Relaxed structures from a DFT study of interstitial H in amorphous In-Sn-Zn oxide (In:Sn:Zn = 4:1:1)

They can include metastable forms and reference structures, such as a clean host or a free molecule. Learned potentials proposed many of the starting structures, and made any amorphous part.

A periodic cell (HIn40O90Sn10Zn10, charge +1), relaxed in HSE06:
151
Lattice="12.619 0 0 0 12.619 0 0 0 12.619" pbc="T T T"
O 9.682 7.614 0.117
O 0.378 9.375 0.143
In 11.622 4.843 0.169
Zn 2.492 0.995 0.328
O 11.994 2.755 0.342
O 3.678 5.941 0.334
O 9.493 0.589 0.549
O 7.882 9.951 0.507
O 3.495 9.911 0.884
In 12.594 11.271 0.899
O 6.816 5.097 0.992
O 11.941 6.769 1.007
In 4.024 7.948 1.042
In 2.669 4.277 1.068
O 9.848 4.566 1.244
O 3.982 0.574 1.462
O 7.138 2.277 1.703
O 10.605 10.893 1.668
O 1.88 2.324 1.819
O 4.403 3.358 1.762
O 12.005 0.494 1.934
Zn 9.96 7.306 1.973
Sn 12.558 2.36 2.273
In 3.713 11.331 2.323
Sn 10.045 0.054 2.458
Sn 6.163 4.012 2.528
In 7.644 10.212 2.589
O 1.324 11.058 2.586
O 2.029 5.269 2.801
In 0.407 6.75 2.774
O 2.244 7.855 2.802
O 5.618 10.639 2.848
O 8.057 12.32 2.802
O 4.926 7.809 2.911
Sn 3.723 1.861 3.011
O 12.034 4.114 2.957
O 9.373 8.984 3.055
O 9.678 1.878 3.347
In 9.838 4.21 3.324
O 12.287 8.68 3.321
O 9.655 6.26 3.505
Sn 7.479 1.549 3.58
O 3.105 0.142 3.907
O 5.545 2.085 3.892
O 7.731 3.73 3.856
Sn 1.469 9.387 3.876
O 5.13 4.994 3.97
In 3.64 6.518 3.964
In 10.886 9.992 4.118
In 0.911 12.461 4.118
O 0.162 1.741 4.205
Sn 5.229 9.311 4.319
O 3.302 10.153 4.252
O 10.49 12.057 4.34
O 7.192 9.075 4.414
O 2.857 2.903 4.525
In 1.203 4.401 4.516
O 12.57 6.145 4.713
In 8.721 7.683 4.666
O 0.183 10.668 5.046
In 10.007 1.329 5.432
O 7.895 1.156 5.519
O 9.904 3.64 5.514
In 4.383 3.842 5.597
O 4.668 7.789 5.624
O 1.579 8.373 5.637
O 2.836 5.481 5.656
O 10.371 8.586 5.789
In 3.601 11.851 5.792
O 7.687 6.394 5.86
O 5.335 10.707 5.853
O 1.589 0.058 6.169
Zn 0.756 1.892 6.173
In 7.933 4.373 6.153
In 12.318 7.6 6.2
O 0.523 3.85 6.381
O 6.16 3.442 6.673
O 4.421 0.932 6.754
O 11.493 1.25 6.795
In 11.154 4.355 7.027
In 6.317 7.451 7.04
In 3.181 8.43 7.016
In 0.63 10.961 7.129
In 6.447 1.404 7.307
O 2.733 10.504 7.321
Zn 6.413 10.425 7.37
In 1.744 5.226 7.593
O 7.678 8.995 7.587
O 3.518 3.794 7.661
O 12.122 6.073 7.696
In 9.806 9.019 7.845
O 12.232 9.18 7.782
O 9.087 4.581 8.03
Sn 3.288 1.735 8.185
O 1.339 2.053 8.185
O 4.934 8.626 8.223
O 8.229 1.714 8.304
O 6.516 5.84 8.309
O 2.089 7.243 8.325
O 9.975 10.96 8.497
O 6.667 11.98 8.521
Sn 12.046 1.402 8.715
O 11.417 3.304 8.82
O 12.609 12.075 8.825
In 5.157 4.469 8.976
O 9.731 7.346 9.005
In 8.736 12.467 9.048
O 5.059 2.208 9.053
Zn 8.262 6.129 9.133
Zn 3.28 10.975 9.118
Zn 0.813 8.493 9.222
H 7.382 9.108 9.375
In 9.378 3.084 9.476
O 3.079 0.289 9.57
O 1.715 4.78 9.625
Zn 11.226 6.236 9.57
O 10.335 1.099 9.851
O 1.551 10.219 9.945
Zn 11.382 10.916 9.92
O 4.36 6.124 10.164
In 4.829 8.282 10.288
O 7.01 9.236 10.28
Zn 1.312 12.393 10.371
O 4.448 10.41 10.549
O 0.234 1.518 10.634
O 12.616 7.287 10.628
In 6.245 11.393 10.616
In 1.182 3.272 10.823
In 2.303 6.257 10.942
O 5.744 3.874 10.969
O 10.513 5.005 11.01
O 10.525 9.524 11.049
O 8.215 12.006 11.04
In 4.774 2.081 11.123
O 7.644 6.19 11.097
O 8.654 2.836 11.433
O 2.991 8.095 11.453
O 5.929 0.562 11.734
O 11.45 11.872 11.74
O 2.904 2.567 11.814
In 11.034 1.279 11.861
In 2.28 9.991 11.873
In 5.569 5.671 11.97
In 7.798 8.171 11.973
Sn 11.567 8.175 12.096
O 1.135 4.823 12.279
In 8.585 4.772 12.293
O 5.706 7.811 12.262
In 9.552 10.958 12.345
O 1.624 12.04 12.304
In 7.669 1.327 12.526

A periodic cell (HIn40O90Sn10Zn10, charge -1), relaxed in r2SCAN:
151
Lattice="12.619 0 0 0 12.619 0 0 0 12.619" pbc="T T T"
O 9.751 7.823 0.111
O 0.499 9.432 0.133
Zn 2.409 1.147 0.289
O 12.011 2.737 0.34
In 11.489 4.898 0.327
O 3.633 6.011 0.303
O 7.942 10.061 0.505
O 9.626 0.597 0.576
O 3.518 9.995 0.848
In 0.042 11.357 0.827
In 2.62 4.334 1.045
O 11.869 6.86 1.107
In 3.957 8.006 1.054
O 9.64 4.527 1.161
O 6.695 5.292 1.262
O 3.951 0.67 1.377
O 7.317 2.423 1.449
O 10.733 10.907 1.648
O 4.369 3.443 1.733
O 1.867 2.39 1.861
Zn 9.962 7.461 1.969
O 12.154 0.5 2.186
Sn 12.527 2.473 2.279
In 3.707 11.413 2.291
Sn 10.125 0.048 2.489
In 7.653 10.249 2.558
O 1.337 11.045 2.558
O 8.092 12.361 2.58
Sn 6.045 4.084 2.666
O 11.871 4.3 2.687
O 2.162 7.818 2.731
O 1.999 5.237 2.886
In 0.304 6.582 2.901
O 4.846 7.912 2.926
O 5.624 10.767 2.862
Sn 3.711 1.921 2.986
O 9.427 9.068 3.101
Sn 7.562 1.59 3.348
In 9.719 4.286 3.284
O 9.733 1.913 3.371
O 9.623 6.343 3.459
O 5.637 2.105 3.611
O 12.277 8.494 3.607
O 7.707 3.726 3.829
Sn 1.48 9.377 3.833
O 3.093 0.199 3.863
In 0.833 12.546 4.03
O 5.12 5.12 4.087
In 3.608 6.644 4.054
O 0.372 2.055 4.21
O 7.172 9.022 4.245
In 10.907 9.998 4.228
Sn 5.239 9.41 4.334
O 3.294 10.204 4.251
O 10.471 12.063 4.385
O 3.11 2.936 4.623
In 1.428 4.255 4.606
In 8.725 7.735 4.744
O 12.414 5.882 4.891
O 0.206 10.675 5.003
O 7.812 0.873 5.218
In 9.81 1.349 5.625
O 9.747 3.703 5.607
O 4.716 7.886 5.63
O 1.702 8.278 5.565
O 2.795 5.569 5.713
In 4.476 4.071 5.842
In 3.572 11.887 5.789
O 10.418 8.556 5.854
O 5.395 10.834 5.862
O 1.563 0.039 6.051
O 7.989 6.357 6.076
Zn 0.868 1.852 6.205
In 12.391 7.642 6.153
In 7.704 4.355 6.263
O 6.207 2.98 6.466
O 0.688 3.79 6.461
O 11.562 1.133 6.637
In 11.381 4.54 6.592
O 4.385 0.8 7.001
In 6.515 0.994 6.958
In 3.239 8.469 7.044
In 6.381 7.347 7.123
O 7.766 8.983 7.13
In 0.597 11.022 7.115
O 5.583 5.428 7.157
O 2.715 10.536 7.316
Zn 6.343 10.254 7.471
O 8.481 1.421 7.747
O 3.458 3.746 7.7
In 1.853 5.264 7.682
O 12.293 6.084 7.686
O 12.373 9.162 7.734
In 9.717 8.844 7.914
O 1.321 1.96 8.164
O 5.031 8.758 8.198
Sn 3.324 1.842 8.378
O 11.015 3.355 8.355
O 2.242 7.285 8.437
O 10.083 10.793 8.464
O 6.723 11.914 8.478
Sn 11.972 1.523 8.576
O 7.829 4.39 8.604
O 12.592 12.172 8.786
In 8.802 12.283 8.933
In 5.496 4.46 8.992
H 6.872 6.972 8.969
O 9.881 7.08 9.002
Zn 3.22 11.105 9.09
In 9.133 2.908 9.227
Zn 0.889 8.533 9.219
O 4.993 2.442 9.39
Zn 8.236 6.207 9.457
Zn 11.496 6.09 9.553
O 3.043 0.356 9.695
O 10.278 1.071 9.661
O 1.772 4.81 9.712
O 1.462 10.306 9.922
Zn 11.556 10.901 9.882
O 4.636 6.05 10.176
In 5.016 8.368 10.289
O 6.98 9.33 10.396
Zn 1.217 12.605 10.364
O 0.087 1.707 10.518
O 4.364 10.485 10.512
O 0.118 7.337 10.633
In 6.282 11.323 10.643
O 11.403 4.642 10.865
In 0.755 3.579 10.974
In 2.384 6.315 10.957
O 10.672 9.567 10.986
O 8.304 12.056 11.008
O 8.877 2.634 11.359
O 7.771 6.1 11.382
O 3.115 8.161 11.371
In 4.77 2.206 11.462
O 6.124 3.797 11.477
O 5.913 0.517 11.716
In 10.889 1.43 11.708
O 11.499 11.995 11.681
In 2.398 10.102 11.764
O 2.801 2.769 11.868
In 7.807 8.23 11.994
In 5.587 5.76 12.091
Sn 11.68 8.224 12.104
In 9.669 10.959 12.313
O 1.641 12.157 12.261
O 5.724 7.861 12.378
In 7.74 1.101 12.452
In 8.054 4.264 12.536
O 1.078 5.04 12.462

A periodic cell (HIn40O90Sn10Zn10, charge -1), relaxed in HSE06:
151
Lattice="12.619 0 0 0 12.619 0 0 0 12.619" pbc="T T T"
O 9.764 7.835 0.137
O 0.49 9.439 0.133
Zn 2.443 1.134 0.291
In 11.521 4.894 0.327
O 3.647 6.007 0.327
O 11.997 2.74 0.352
O 7.963 10.05 0.537
O 9.602 0.588 0.558
In 0.045 11.359 0.821
O 3.49 9.979 0.869
In 2.627 4.316 1.051
O 9.663 4.554 1.143
O 11.889 6.846 1.112
In 3.977 8.009 1.058
O 6.694 5.231 1.254
O 3.95 0.645 1.411
O 7.333 2.397 1.445
O 10.729 10.904 1.609
O 4.368 3.436 1.752
O 1.867 2.378 1.863
Zn 9.984 7.506 2.005
O 12.136 0.49 2.143
Sn 12.534 2.443 2.278
In 3.717 11.397 2.307
Sn 10.129 0.025 2.453
In 7.657 10.247 2.575
O 1.34 11.051 2.57
O 8.106 12.35 2.623
Sn 6.043 4.058 2.68
O 11.861 4.242 2.725
O 2.171 7.816 2.789
O 1.971 5.234 2.859
In 0.323 6.622 2.911
O 4.844 7.904 2.925
O 5.626 10.742 2.861
Sn 3.721 1.911 2.992
O 9.431 9.097 3.152
Sn 7.586 1.586 3.343
O 9.747 1.89 3.337
In 9.733 4.315 3.251
O 9.592 6.358 3.469
O 5.662 2.096 3.591
O 12.282 8.548 3.552
O 7.735 3.719 3.798
O 3.126 0.195 3.886
Sn 1.479 9.389 3.851
In 3.626 6.64 4.047
In 0.88 12.528 4.038
O 5.133 5.113 4.089
O 0.358 1.967 4.197
O 7.158 8.989 4.219
O 3.297 10.2 4.245
Sn 5.237 9.396 4.33
In 10.92 9.991 4.269
O 10.47 12.05 4.35
O 3.12 2.968 4.58
In 1.445 4.285 4.595
In 8.704 7.732 4.771
O 12.43 5.936 4.879
O 0.206 10.692 5.018
O 7.863 0.958 5.251
In 9.898 1.315 5.491
O 9.778 3.711 5.578
O 4.699 7.888 5.626
O 1.669 8.333 5.596
O 2.782 5.599 5.685
O 5.396 10.804 5.846
In 3.597 11.876 5.798
In 4.471 4.102 5.858
O 10.419 8.538 5.87
O 7.898 6.316 6.033
O 1.591 0.028 6.067
Zn 0.839 1.841 6.196
In 7.766 4.31 6.186
In 12.401 7.637 6.198
O 6.221 3.032 6.425
O 0.66 3.789 6.404
O 11.529 1.128 6.648
In 11.381 4.519 6.607
O 4.412 0.799 6.996
In 6.511 1.055 6.977
In 3.239 8.465 7.044
In 6.341 7.303 7.132
O 7.75 8.922 7.103
In 0.636 11.011 7.126
O 5.432 5.452 7.263
O 2.744 10.533 7.324
O 3.307 3.667 7.548
Zn 6.343 10.222 7.46
In 1.854 5.258 7.669
O 12.293 6.056 7.684
O 12.382 9.179 7.749
O 8.352 1.442 7.899
In 9.684 8.852 7.907
O 1.268 1.947 8.155
O 5.027 8.735 8.209
Sn 3.285 1.844 8.322
O 10.989 3.333 8.353
O 2.221 7.28 8.399
O 10.017 10.788 8.479
O 6.708 11.866 8.489
Sn 11.947 1.506 8.584
O 7.849 4.413 8.607
O 12.575 12.158 8.781
H 6.855 6.952 8.982
O 9.887 7.103 8.985
In 8.764 12.292 8.958
In 5.624 4.512 9.081
Zn 3.235 11.11 9.108
In 9.122 2.91 9.247
Zn 0.904 8.536 9.237
O 4.919 2.537 9.324
Zn 8.259 6.231 9.47
Zn 11.504 6.12 9.561
O 3.033 0.38 9.652
O 10.272 1.067 9.678
O 1.811 4.817 9.709
O 1.498 10.311 9.93
Zn 11.507 10.909 9.871
O 4.657 6.083 10.223
In 5.024 8.372 10.304
O 6.971 9.321 10.435
Zn 1.213 12.602 10.357
O 0.082 1.724 10.517
O 4.375 10.483 10.534
O 0.092 7.363 10.646
In 6.276 11.325 10.627
In 0.758 3.593 10.943
O 11.434 4.66 10.87
In 2.446 6.287 10.976
O 10.664 9.576 11.013
O 8.282 12.047 11.024
In 4.771 2.238 11.371
O 8.868 2.653 11.365
O 6.126 3.838 11.395
O 7.786 6.119 11.402
O 3.116 8.153 11.373
O 5.917 0.567 11.651
In 10.905 1.421 11.721
O 11.499 12.002 11.68
In 2.393 10.09 11.776
O 2.832 2.755 11.872
In 7.812 8.241 12.025
In 5.601 5.773 12.122
Sn 11.674 8.235 12.12
In 9.662 10.964 12.311
O 1.645 12.151 12.257
In 7.732 1.117 12.43
O 1.112 5.015 12.444
O 5.737 7.859 12.411
In 8.076 4.281 12.53

A periodic cell (In40O90Sn10Zn10), relaxed in r2SCAN:
150
Lattice="12.619 0 0 0 12.619 0 0 0 12.619" pbc="T T T"
O 9.725 7.808 0.083
O 0.497 9.407 0.114
O 3.586 5.983 0.243
Zn 2.405 1.124 0.287
O 11.995 2.708 0.32
In 11.45 4.864 0.303
O 7.926 10.048 0.493
O 9.612 0.553 0.553
O 3.526 9.979 0.82
In 0.042 11.337 0.808
In 2.616 4.302 1.035
In 3.951 7.984 1.033
O 9.605 4.509 1.138
O 11.852 6.838 1.072
O 6.665 5.273 1.244
O 3.959 0.667 1.367
O 7.317 2.392 1.428
O 10.736 10.881 1.643
O 1.864 2.37 1.85
O 4.358 3.444 1.756
Zn 9.949 7.426 1.931
O 12.15 0.484 2.175
Sn 12.525 2.458 2.26
In 3.704 11.401 2.262
Sn 10.121 0.029 2.468
O 1.338 11.031 2.531
O 11.861 4.291 2.64
In 7.649 10.23 2.553
O 8.087 12.341 2.576
Sn 6.033 4.087 2.676
O 2.147 7.796 2.686
O 5.626 10.751 2.841
O 2 5.218 2.882
In 0.283 6.546 2.875
O 4.839 7.883 2.901
Sn 3.714 1.906 2.988
O 9.413 9.041 3.069
Sn 7.558 1.572 3.331
O 9.729 1.898 3.346
In 9.724 4.256 3.258
O 9.65 6.313 3.427
O 5.641 2.104 3.612
O 12.268 8.462 3.589
O 3.095 0.181 3.848
O 7.706 3.721 3.822
Sn 1.472 9.357 3.794
In 3.576 6.618 4.018
In 0.837 12.534 4.008
O 5.134 5.127 4.108
O 0.372 2.055 4.195
In 10.905 9.982 4.186
O 3.287 10.187 4.216
O 7.166 8.999 4.275
Sn 5.224 9.394 4.293
O 10.454 12.045 4.368
O 3.119 2.92 4.632
In 1.438 4.238 4.61
In 8.749 7.703 4.692
O 12.413 5.846 4.874
O 0.199 10.658 4.968
O 7.81 0.89 5.216
O 1.697 8.257 5.525
In 9.823 1.319 5.59
O 9.757 3.681 5.585
O 4.671 7.866 5.571
O 2.807 5.555 5.718
In 4.477 4.072 5.85
O 10.405 8.539 5.827
In 3.57 11.859 5.77
O 5.379 10.775 5.86
O 1.56 0.019 6.029
O 7.985 6.335 6.019
In 12.39 7.619 6.12
Zn 0.881 1.836 6.194
In 7.72 4.329 6.191
O 6.207 2.993 6.513
O 0.709 3.773 6.472
O 11.567 1.119 6.617
In 11.396 4.507 6.576
In 6.321 7.344 6.913
O 4.383 0.783 6.972
In 6.506 0.983 6.958
In 3.223 8.453 7.016
In 0.58 11.006 7.081
O 5.64 5.439 7.17
O 7.733 8.873 7.238
O 2.704 10.514 7.299
Zn 6.329 10.201 7.478
O 3.486 3.749 7.728
In 1.871 5.258 7.702
O 12.299 6.064 7.665
O 12.352 9.141 7.704
O 8.453 1.406 7.762
In 9.735 8.826 7.891
O 5.057 8.655 8.148
O 1.334 1.941 8.16
O 11.007 3.33 8.341
Sn 3.336 1.822 8.362
O 2.219 7.289 8.404
O 10.082 10.776 8.431
O 6.718 11.867 8.457
Sn 11.973 1.5 8.558
O 7.858 4.425 8.632
O 12.596 12.152 8.763
In 8.791 12.253 8.918
In 5.547 4.399 8.968
O 9.902 7.057 8.979
Zn 3.207 11.097 9.069
In 9.129 2.863 9.215
Zn 0.889 8.54 9.182
O 5.029 2.387 9.362
Zn 11.545 6.054 9.515
O 10.28 1.034 9.643
Zn 8.496 6.009 9.612
O 3.057 0.344 9.694
O 1.781 4.84 9.751
O 1.455 10.294 9.909
Zn 11.549 10.895 9.864
O 4.911 6.094 10.07
In 4.988 8.306 10.254
Zn 1.221 12.587 10.347
O 6.964 9.245 10.361
O 0.081 1.68 10.501
O 4.36 10.429 10.461
O 0.115 7.332 10.629
In 6.28 11.257 10.617
O 11.404 4.63 10.837
In 0.769 3.538 10.961
O 10.664 9.545 10.955
O 8.293 12.004 10.985
In 2.146 6.36 11.082
O 8.857 2.593 11.341
O 3.095 8.126 11.345
In 4.755 2.137 11.43
O 7.768 6.074 11.359
O 6.095 3.743 11.488
O 5.898 0.451 11.698
In 10.88 1.396 11.692
In 2.402 10.084 11.742
O 11.495 11.964 11.668
O 2.795 2.746 11.855
In 7.769 8.21 12.003
In 5.555 5.723 12.057
Sn 11.655 8.222 12.099
O 1.643 12.137 12.244
In 9.662 10.928 12.3
In 7.72 1.044 12.435
O 5.705 7.821 12.383
O 1.032 5 12.483
In 8 4.184 12.553

A periodic cell (HIn40O90Sn10Zn10, charge +1), relaxed in r2SCAN:
151
Lattice="12.619 0 0 0 12.619 0 0 0 12.619" pbc="T T T"
O 9.671 7.679 0.112
O 0.419 9.365 0.101
In 11.585 4.802 0.154
Zn 2.474 1.026 0.283
O 3.578 5.92 0.288
O 11.82 2.728 0.446
O 7.846 10.019 0.486
O 9.502 0.527 0.594
O 3.502 9.918 0.852
In 0.01 11.266 0.864
In 2.601 4.252 1.036
O 6.738 5.093 1.022
O 11.951 6.735 0.959
In 3.952 7.931 1.031
O 9.786 4.711 1.252
O 3.966 0.606 1.425
O 7.147 2.271 1.686
O 4.361 3.37 1.749
O 10.658 10.865 1.716
O 1.836 2.315 1.791
Zn 9.906 7.215 1.934
O 12.079 0.443 2.056
Sn 12.511 2.373 2.3
In 3.675 11.35 2.284
Sn 10.069 0.045 2.487
Sn 6.119 3.99 2.558
In 7.611 10.217 2.556
O 1.337 11.046 2.556
O 2.222 7.828 2.747
O 2.015 5.245 2.802
In 0.36 6.695 2.777
O 5.586 10.716 2.846
O 8.07 12.318 2.834
O 12.012 4.175 2.931
O 4.902 7.823 2.884
Sn 3.686 1.869 2.995
O 9.357 8.958 3.002
O 9.706 1.897 3.345
In 9.817 4.224 3.328
O 12.292 8.636 3.316
O 9.7 6.276 3.546
Sn 7.479 1.544 3.579
Sn 1.474 9.376 3.834
O 3.039 0.157 3.883
O 5.529 2.113 3.879
O 7.721 3.722 3.87
O 5.119 4.998 3.997
In 3.633 6.531 3.96
In 10.885 9.989 4.008
In 0.84 12.489 4.083
O 0.151 1.827 4.248
O 3.285 10.169 4.241
O 7.149 9.05 4.28
Sn 5.204 9.341 4.295
O 10.52 12.07 4.381
O 2.842 2.889 4.546
In 1.197 4.363 4.514
In 8.694 7.72 4.662
O 12.558 6.103 4.758
O 0.202 10.68 5.02
O 7.886 1.179 5.537
In 10.013 1.341 5.453
O 9.887 3.629 5.521
In 4.379 3.828 5.615
O 4.669 7.791 5.599
O 1.602 8.353 5.598
O 2.846 5.469 5.652
O 10.407 8.602 5.715
O 7.674 6.371 5.819
O 5.318 10.732 5.85
In 3.585 11.877 5.762
O 1.572 0.138 6.202
Zn 0.765 1.923 6.196
In 7.92 4.37 6.171
In 12.326 7.633 6.176
O 0.548 3.851 6.42
O 4.41 0.988 6.697
O 6.134 3.47 6.747
O 11.523 1.271 6.804
In 11.154 4.411 6.963
In 6.359 7.486 7.019
In 3.206 8.466 6.992
O 7.742 9.087 7.071
In 0.608 10.999 7.118
In 6.448 1.383 7.323
O 2.712 10.534 7.286
Zn 6.433 10.439 7.367
In 1.807 5.268 7.553
O 3.489 3.811 7.723
O 12.014 6.145 7.703
In 9.774 9.197 7.659
O 12.179 9.214 7.762
O 9.099 4.679 8.047
Sn 3.288 1.72 8.182
O 4.977 8.67 8.191
O 8.22 1.82 8.323
O 6.51 5.895 8.34
O 2.067 7.285 8.278
O 1.358 2.184 8.392
O 9.999 11.068 8.462
O 6.676 11.997 8.507
Sn 12.033 1.435 8.736
O 11.44 3.371 8.779
O 12.613 12.11 8.828
O 5.075 2.177 9.048
In 5.231 4.42 8.956
O 9.225 7.765 9.118
Zn 3.292 10.96 9.079
In 8.715 12.539 9.05
Zn 8.254 6.07 9.208
Zn 0.776 8.509 9.194
O 3.064 0.262 9.546
In 9.415 3.179 9.521
H 8.554 8.357 9.525
O 1.279 4.975 9.576
Zn 11.837 5.703 9.646
O 10.319 1.157 9.825
O 1.516 10.222 9.889
Zn 11.398 10.924 9.902
O 4.285 6.009 10.138
In 4.93 8.282 10.27
O 6.983 9.19 10.333
Zn 1.296 12.402 10.363
O 4.397 10.407 10.538
In 1.273 3.232 10.631
O 0.053 7.275 10.623
O 0.187 1.527 10.695
In 6.326 11.216 10.654
O 10.574 4.9 10.915
O 5.858 3.808 10.991
In 2.258 6.275 10.961
O 10.567 9.532 11.004
In 4.831 2.009 11.125
O 7.649 6.124 11.127
O 8.269 12.038 11.052
O 3.044 8.097 11.405
O 8.741 2.745 11.506
O 5.915 0.435 11.745
O 2.939 2.578 11.737
O 11.448 11.889 11.74
In 10.952 1.302 11.85
In 2.346 10.01 11.793
In 5.494 5.619 11.961
In 7.737 8.172 12.003
Sn 11.58 8.167 12.075
O 1.091 4.72 12.211
O 5.672 7.72 12.314
In 9.584 10.921 12.348
O 1.648 12.052 12.272
In 8.433 4.651 12.365
In 7.657 1.206 12.537

A periodic cell (HIn40O90Sn10Zn10, charge +1), relaxed in HSE06:
151
Lattice="12.619 0 0 0 12.619 0 0 0 12.619" pbc="T T T"
O 9.68 7.665 0.113
O 0.398 9.364 0.111
In 11.588 4.809 0.2
Zn 2.484 1.01 0.298
O 3.601 5.939 0.318
O 11.94 2.732 0.387
O 7.887 9.991 0.506
O 9.516 0.577 0.568
O 3.471 9.911 0.867
In -0.001 11.262 0.875
O 6.739 5.069 1.021
O 11.943 6.744 0.986
In 3.985 7.946 1.031
In 2.63 4.28 1.088
O 9.8 4.583 1.248
O 3.964 0.593 1.444
O 7.144 2.261 1.681
O 10.639 10.891 1.671
O 1.855 2.328 1.803
O 4.365 3.362 1.761
O 12.044 0.468 2.004
Zn 9.931 7.341 1.971
Sn 12.535 2.363 2.292
In 3.684 11.343 2.292
Sn 10.06 0.05 2.466
Sn 6.124 3.975 2.558
In 7.615 10.231 2.557
O 1.327 11.06 2.571
O 2.006 5.268 2.817
In 0.378 6.742 2.781
O 2.222 7.841 2.793
O 5.584 10.685 2.828
O 8.068 12.326 2.807
O 12.002 4.131 2.947
O 4.886 7.817 2.889
Sn 3.697 1.863 3.003
O 9.375 9.006 3.051
In 9.804 4.238 3.334
O 12.29 8.679 3.294
O 9.69 1.882 3.356
O 9.639 6.289 3.506
Sn 7.488 1.548 3.569
O 3.075 0.154 3.892
O 5.542 2.106 3.855
O 7.718 3.717 3.852
Sn 1.466 9.389 3.854
O 5.111 4.993 3.98
In 3.637 6.532 3.968
In 10.898 10.001 4.067
In 0.884 12.476 4.1
O 0.181 1.786 4.225
O 7.14 9.027 4.241
O 3.283 10.168 4.238
Sn 5.201 9.331 4.283
O 10.493 12.063 4.354
O 2.853 2.903 4.537
In 1.193 4.394 4.517
O 12.561 6.138 4.737
In 8.685 7.723 4.672
O 0.186 10.68 5.029
In 9.992 1.328 5.44
O 7.882 1.152 5.518
O 9.858 3.655 5.527
In 4.376 3.846 5.604
O 4.662 7.805 5.598
O 1.577 8.384 5.621
O 2.848 5.471 5.657
O 10.409 8.585 5.74
O 7.672 6.389 5.842
O 5.326 10.73 5.817
In 3.592 11.863 5.77
O 1.581 0.082 6.169
Zn 0.763 1.914 6.18
In 7.907 4.396 6.195
In 12.334 7.615 6.209
O 0.528 3.884 6.4
O 4.415 0.956 6.728
O 6.137 3.447 6.688
O 11.492 1.298 6.789
In 11.136 4.392 6.972
In 6.341 7.492 7.037
In 3.192 8.437 7
O 7.736 9.085 7.043
In 0.633 10.977 7.118
In 6.452 1.402 7.32
O 2.731 10.511 7.298
Zn 6.523 10.517 7.266
In 1.8 5.224 7.571
O 3.49 3.812 7.729
O 11.974 6.129 7.71
In 9.76 9.185 7.665
O 12.185 9.215 7.774
O 9.082 4.662 8.072
Sn 3.289 1.72 8.18
O 1.347 2.104 8.217
O 2.024 7.246 8.244
O 4.931 8.572 8.215
O 8.233 1.798 8.314
O 6.493 5.851 8.303
O 9.976 11.052 8.458
O 6.708 12.005 8.487
Sn 12.047 1.437 8.709
O 11.429 3.357 8.772
O 12.604 12.107 8.805
O 5.068 2.195 9.036
In 5.184 4.446 8.987
O 9.141 7.79 9.108
Zn 3.297 10.967 9.094
In 8.735 12.544 9.06
Zn 8.224 6.06 9.211
Zn 0.783 8.5 9.201
O 3.063 0.279 9.545
In 9.412 3.152 9.514
H 8.449 8.373 9.49
O 1.309 4.929 9.616
Zn 11.852 5.697 9.659
O 10.344 1.162 9.84
O 1.528 10.222 9.905
Zn 11.39 10.917 9.885
O 4.282 6.034 10.165
In 4.928 8.298 10.291
O 6.982 9.189 10.344
Zn 1.299 12.393 10.354
O 4.427 10.416 10.534
O 0.225 1.539 10.634
O 0.06 7.276 10.64
In 6.34 11.225 10.624
In 1.232 3.263 10.783
O 5.775 3.828 10.989
O 10.631 4.899 10.957
In 2.278 6.273 10.983
O 10.578 9.528 11.019
O 8.276 12.017 11.041
In 4.823 2.006 11.104
O 7.652 6.12 11.144
O 3.04 8.104 11.411
O 8.662 2.794 11.459
O 5.951 0.465 11.704
O 2.939 2.547 11.739
O 11.462 11.884 11.727
In 2.314 9.997 11.815
In 11.018 1.283 11.854
In 5.502 5.627 11.98
In 7.751 8.176 11.998
Sn 11.578 8.159 12.077
O 1.126 4.773 12.274
O 5.686 7.724 12.317
In 9.59 10.927 12.336
O 1.633 12.044 12.279
In 8.448 4.667 12.38
In 7.67 1.24 12.526
